{"compound": "ReCoGe", "space_group": "P63/mmc", "method": "WC", "DOS near EF (about ±0.2 eV) [states/eV per atom]": 1.313}
{"compound": "tetragonal Zr2PdNi3In2", "space_group": "P-4m2", "method": "r2SCAN", "DOS near EF (about ±0.2 eV) [states/eV per atom]": 0.716}
{"compound": "tetragonal WPt2Cu", "space_group": "P4/mmm", "system": "-0.75% isotropic strain within the (100) plane", "method": "TM", "DOS near EF (about ±0.2 eV) [states/eV per atom]": 0.453, "mean carrier speed at the Fermi energy [10⁵ m/s]": 5.501, "strain energy Es [meV per atom]": 2.512, "direction-averaged in-plane stress σip (positive for tension) [GPa]": -3.580}
{"compound": "Rh5Pt", "space_group": "P4/mmm", "system": "on the lattice of Pd5Pt", "method": "HSEsol", "remark": "doubtful: it relaxed to a cell whose proportions differ from the given one's by over 8%", "DOS near EF (about ±0.2 eV) [states/eV per atom]": 1.036}
{"compound": "Ba2Pt", "space_group": "R-3m", "method": "HSEsol", "DOS near EF (about ±0.2 eV) [states/eV per atom]": 0.431, "mean carrier speed at the Fermi energy [10⁵ m/s]": 4.778}
{"compound": "cubic CaCu4In", "space_group": "F-43m", "system": "uniaxial [001] strain of +0.75%", "method": "v2-sregTM", "DOS near EF (about ±0.2 eV) [states/eV per atom]": 0.470}
{"compound": "rhombohedral Ca2Mg3Zn", "space_group": "R-3m", "method": "HSEsol", "DOS near EF (about ±0.2 eV) [states/eV per atom]": 0.602}
{"compound": "tetragonal CuAu2Zn", "space_group": "P4mm", "method": "PBEsol", "DOS near EF (about ±0.2 eV) [states/eV per atom]": 0.268, "mean carrier speed at the Fermi energy [10⁵ m/s]": 11.40, "C11 [GPa]": 142.4, "C12 [GPa]": 152.9, "C13 [GPa]": 153.5, "C33 [GPa]": 188.2}
{"compound": "CrB-type YSi", "space_group": "Cmcm", "system": "+1.6% uniaxial strain along [100], other dimensions held", "method": "r2SCAN", "DOS near EF (about ±0.2 eV) [states/eV per atom]": 0.479, "mean carrier speed at the Fermi energy [10⁵ m/s]": 4.770, "strain energy Es [meV per atom]": 2.934, "uniaxial tensile stress (negative in compression) [GPa]": 2.682}
{"compound": "rhombohedral TaSe2", "space_group": "R-3m", "system": "[1-100]–[11-20] shear strain: +1.12%", "method": "SOGGA", "DOS near EF (about ±0.2 eV) [states/eV per atom]": 0.552, "mean carrier speed at the Fermi energy [10⁵ m/s]": 4.931}
{"compound": "tetragonal Ir5Au", "space_group": "P4/mmm", "method": "SG4", "DOS near EF (about ±0.2 eV) [states/eV per atom]": 0.916, "modulus of rigidity (Hill average) [GPa]": 162.8, "VRH-averaged elastic modulus E [GPa]": 420.4, "C11 [GPa]": 623.2, "C12 [GPa]": 180.7, "C13 [GPa]": 239.2}
{"compound": "monoclinic VWGe2Si2", "space_group": "C2/m", "system": "lattice parameters set to TaWGe2Si2 values", "method": "PBEsol", "DOS near EF (about ±0.2 eV) [states/eV per atom]": 0.378, "direction-averaged ωp [eV]": 3.575, "ρ × λ (directional average) [10⁻¹⁶ Ω m²]": 17.30}